LAK with a full core hole on r²SCAN geometries run on low-density non-crystalline InGaZnO₄ (mass density 4.75 g/cm³), O atom (neighbours Ga at 1.83 Å (which has 4 O), Zn at 1.86 Å (3 O), Ga at 1.92 Å (3 O); 2.27 Å from the defect) at an O vacancy (charge 0; the missing O was bonded to 1 In, 1 Ga and 1 Zn; nearest metals Ga at 1.5 Å, In at 1.9 Å, Zn at 2.2 Å, Ga at 3.3 Å and Ga at 3.4 Å), 1 eV line broadening, absolute energy scale set by the measured peak of ZnO (remark: such values missed their lab check; a learned potential made the glass) finished: O K-edge onset energy (σ = 0.25 Mb) = 531.93 eV, centroid energy of the O K-edge absorption spectrum between 528 and 548 eV = 538.65 eV, O K-edge XAS peak position (1st of 2 peaks) = 534.2 eV, E_peak (O K-edge XAS, 2nd of 2 peaks) = 537.8 eV
r²SCAN with a full core hole run on amorphous In-Ga-Zn-O (In:Ga:Zn = 3:1:1), mean spectrum of 8 random O atoms, pristine, quenched model 1, 1 eV broadening, energies calibrated against the measured ZnO peak (remark: such values missed their lab check; a learned potential made the glass) finished: O K-edge onset energy (σ = 0.25 Mb) = 531.76 eV, centroid energy of the O K-edge absorption spectrum between 528 and 548 eV = 538.36 eV, O K-edge XAS peak position (1st of 2 peaks) = 534.2 eV, E_peak (O K-edge XAS, 2nd of 2 peaks) = 546.2 eV
r²SCAN with half a core hole run on amorphous In-Ga-Zn oxide (In:Ga:Zn = 5:1:6), O atom (neighbours Ga at 1.97 Å (which has 5 O), Zn at 2.06 Å (5 O), In at 2.11 Å (5 O), In at 2.24 Å (6 O); 2.59 Å from the defect) at an O vacancy (charge 0; the missing O was bonded to 3 In and 1 Zn; nearest metals In at 1.5 Å, Zn at 1.8 Å, In at 2.3 Å, In at 2.9 Å and Zn at 3.3 Å), 1 eV broadening, energy scale calibrated to ZnO's measured peak (remark: such values missed their lab check; a learned potential made the glass) finished: O K-edge onset energy (σ = 0.25 Mb) = 531.55 eV, centroid energy of the O K-edge absorption spectrum between 528 and 548 eV = 538.66 eV, O K-edge XAS peak position (1st of 2 peaks) = 534.5 eV, E_peak (O K-edge XAS, 2nd of 2 peaks) = 544.1 eV
r²SCAN with a full core hole run on amorphous In-Ga-Zn-O (In:Ga:Zn = 4:2:3), O atom (neighbours Ga at 1.81 Å (which has 4 O), Ga at 1.85 Å (4 O), Zn at 2.13 Å (4 O), In at 2.35 Å (6 O); 3.1 Å from the defect) at an O vacancy (charge +2; the missing O was bonded to 1 In, 1 Ga and 2 Zn; nearest metals Zn at 2.3 Å, Zn at 2.3 Å, Ga at 2.9 Å, Ga at 3.2 Å and In at 3.7 Å), 1 eV line broadening, absolute energy scale set by the measured peak of ZnO (remark: such values missed their lab check; a learned potential made the glass; includes a lasting rearrangement of the glass) finished: O K-edge onset energy (σ = 0.25 Mb) = 532.95 eV, centroid energy of the O K-edge absorption spectrum between 528 and 548 eV = 538.79 eV, O K-edge XAS peak position (1st of 2 peaks) = 535.0 eV, E_peak (O K-edge XAS, 2nd of 2 peaks) = 541.6 eV
r²SCAN with a full core hole run on In-Zn-O in the amorphous phase (In:Zn at. ratio 1:1), O atom (neighbours Zn at 1.85 Å (which has 4 O), In at 2.13 Å (6 O), In at 2.19 Å (6 O); 3.82 Å from the defect) at an O vacancy (charge 0; the missing O was bonded to 4 In; nearest metals In at 1.7 Å, In at 2.2 Å, In at 2.3 Å, In at 2.6 Å and Zn at 3.1 Å), 1 eV line broadening, absolute energy scale set by the measured peak of ZnO (remark: such values missed their lab check; a learned potential made the glass; includes a lasting rearrangement of the glass) finished: O K-edge onset energy (σ = 0.25 Mb) = 531.15 eV, centroid energy of the O K-edge absorption spectrum between 528 and 548 eV = 538.57 eV, O K-edge XAS peak position (1st of 4 peaks) = 533.8 eV, E_peak (O K-edge XAS, 2nd of 4 peaks) = 536.4 eV, photon energy at the 3rd of 4 O K-edge absorption maxima = 538.9 eV, oxygen K-edge absorption peak energy (4th of 4 peaks) = 544.9 eV
LAK with a full core hole on r²SCAN geometries run on amorphous In-Ga-Zn-O (In:Ga:Zn = 2:1:1), O atom (neighbours Ga at 1.82 Å (which has 4 O), Zn at 1.91 Å (4 O), In at 2.18 Å (6 O)), pristine, quenched model 3, 1 eV broadening, energies calibrated against the measured ZnO peak (remark: such values missed their lab check; a learned potential made the glass) finished: O K-edge onset energy (σ = 0.25 Mb) = 531.79 eV, centroid energy of the O K-edge absorption spectrum between 528 and 548 eV = 538.42 eV, O K-edge XAS peak position (1st of 3 peaks) = 534.2 eV, E_peak (O K-edge XAS, 2nd of 3 peaks) = 538.1 eV, photon energy at the 3rd of 3 O K-edge absorption maxima = 546.5 eV
r²SCAN with half a core hole run on amorphous In-Ga-Zn-O (In:Ga:Zn = 3:1:2), O atom (neighbours Ga at 1.85 Å (which has 4 O), In at 2.11 Å (5 O), In at 2.13 Å (6 O)), pristine, quenched model 4, 1 eV broadening, energies calibrated against the measured ZnO peak (remark: such values missed their lab check; a learned potential made the glass) finished: O K-edge onset energy (σ = 0.25 Mb) = 531.73 eV, centroid energy of the O K-edge absorption spectrum between 528 and 548 eV = 538.68 eV, O K-edge XAS peak position (1st of 2 peaks) = 534.1 eV, E_peak (O K-edge XAS, 2nd of 2 peaks) = 537.6 eV
r²SCAN with half a core hole run on amorphous In-Ga-Zn oxide (In:Ga:Zn = 1:1:4), O atom (of a hydroxyl; neighbours Zn at 2.04 Å (which has 5 O), Zn at 2.05 Å (4 O), In at 2.14 Å (5 O); H at 0.991 Å; 0.99 Å from the defect) at interstitial H (charge +1; as a hydroxyl; nearest metals In at 2.5 Å, Zn at 2.5 Å, Zn at 2.5 Å, Zn at 2.7 Å and In at 2.8 Å), 1 eV broadening, energy scale calibrated to ZnO's measured peak (remark: such values missed their lab check; a learned potential made the glass; includes a lasting rearrangement of the glass) finished: O K-edge onset energy (σ = 0.25 Mb) = 533.82 eV, centroid energy of the O K-edge absorption spectrum between 528 and 548 eV = 540.27 eV, O K-edge XAS peak position (1st of 3 peaks) = 536.6 eV, E_peak (O K-edge XAS, 2nd of 3 peaks) = 540.3 eV, photon energy at the 3rd of 3 O K-edge absorption maxima = 546.3 eV
LAK with a full core hole on r²SCAN geometries run on amorphous In-Ga-Zn oxide (In:Ga:Zn = 1:3:6), O atom (neighbours Ga at 1.78 Å (which has 4 O), Ga at 1.80 Å (4 O), Zn at 2.16 Å (5 O)), defect-free, quenched sample 2, 1 eV broadening, energy scale calibrated to ZnO's measured peak (remark: such values missed their lab check; a learned potential made the glass) finished: O K-edge onset energy (σ = 0.25 Mb) = 532.38 eV, centroid energy of the O K-edge absorption spectrum between 528 and 548 eV = 539.13 eV, O K-edge XAS peak position (1st of 4 peaks) = 534.2 eV, E_peak (O K-edge XAS, 2nd of 4 peaks) = 537.0 eV, photon energy at the 3rd of 4 O K-edge absorption maxima = 539.8 eV, oxygen K-edge absorption peak energy (4th of 4 peaks) = 546.3 eV
LAK with a full core hole on r²SCAN geometries run on In-Zn-O in the amorphous phase (In:Zn at. ratio 1:3), O atom (neighbours Zn at 1.95 Å (which has 3 O), Zn at 1.98 Å (4 O), In at 2.09 Å (5 O), In at 2.13 Å (6 O); 2.78 Å from the defect) at an O vacancy (charge 0; the missing O was bonded to 2 In and 2 Zn; nearest metals Zn at 1.6 Å, In at 2.0 Å, Zn at 2.2 Å, In at 2.6 Å and Zn at 2.7 Å), 1 eV line broadening, absolute energy scale set by the measured peak of ZnO (remark: such values missed their lab check; a learned potential made the glass; it may ionize in a larger cell) finished: O K-edge onset energy (σ = 0.25 Mb) = 531.71 eV, centroid energy of the O K-edge absorption spectrum between 528 and 548 eV = 538.75 eV, O K-edge XAS peak position (1st of 2 peaks) = 535.4 eV, E_peak (O K-edge XAS, 2nd of 2 peaks) = 537.9 eV
r²SCAN with half a core hole run on amorphous Ga₂O₃, O atom (of a hydroxyl; neighbours Ga at 1.92 Å (which has 4 O), Ga at 1.93 Å (5 O); H at 0.968 Å; 0.97 Å from the defect) at interstitial H (charge +1; as a hydroxyl; nearest metals Ga at 2.5 Å, Ga at 2.6 Å, Ga at 2.9 Å, Ga at 3.0 Å and Ga at 3.3 Å), 1 eV line broadening, absolute energy scale set by the measured peak of ZnO (remark: such values missed their lab check; a learned potential made the glass) finished: O K-edge onset energy (σ = 0.25 Mb) = 535.01 eV, centroid energy of the O K-edge absorption spectrum between 528 and 548 eV = 540.35 eV, O K-edge XAS peak position (1st of 2 peaks) = 537.4 eV, E_peak (O K-edge XAS, 2nd of 2 peaks) = 542.8 eV
LAK with a full core hole on r²SCAN geometries run on amorphous In-Ga-Zn-O (In:Ga:Zn = 10:1:1), O atom (neighbours In at 2.01 Å (which has 6 O), In at 2.05 Å (6 O), In at 2.22 Å (5 O)), pristine, quenched model 4, 1 eV broadening, energies calibrated against the measured ZnO peak (remark: such values missed their lab check; a learned potential made the glass) finished: O K-edge onset energy (σ = 0.25 Mb) = 531.17 eV, centroid energy of the O K-edge absorption spectrum between 528 and 548 eV = 538.28 eV, photon energy at the only peak of the oxygen K-edge X-ray absorption spectrum = 532.9 eV
r²SCAN with a full core hole run on amorphous In-Ga-Zn-O (In:Ga:Zn = 4:1:1), O atom (neighbours Ga at 1.80 Å (which has 4 O), In at 2.13 Å (6 O), In at 2.14 Å (6 O)), pristine, quenched model 4, 1 eV broadening, energies calibrated against the measured ZnO peak (remark: such values missed their lab check; a learned potential made the glass) finished: O K-edge onset energy (σ = 0.25 Mb) = 532.07 eV, centroid energy of the O K-edge absorption spectrum between 528 and 548 eV = 538.22 eV, O K-edge XAS peak position (1st of 2 peaks) = 533.9 eV, E_peak (O K-edge XAS, 2nd of 2 peaks) = 537.5 eV
LAK with a full core hole on r²SCAN geometries run on amorphous In₂O₃, mean spectrum of 8 random O atoms, pristine, quenched model 4, 1 eV broadening, energies calibrated against the measured ZnO peak (remark: such values missed their lab check; a learned potential made the glass) finished: O K-edge onset energy (σ = 0.25 Mb) = 531.59 eV, centroid energy of the O K-edge absorption spectrum between 528 and 548 eV = 538.22 eV, O K-edge XAS peak position (1st of 2 peaks) = 533.5 eV, E_peak (O K-edge XAS, 2nd of 2 peaks) = 538.0 eV